First-principles data

crystal	symmetry	case	functional	calculated electronic band gap [eV]
ZnAl$_{2}$SnO$_{6}$	R3	ordered R3 structure with 100% unlike-atom pairs	revTPSS	2.84
AgSn2Sb	R-3m	-1.5% biaxial strain in the (0001) plane	r²SCAN	0.00
Fe$_{14}$AlSn	Cmmm	-	GGA-PBEsol	0.00
Cs2CrClBr5	I4mm	-	HSE	0.00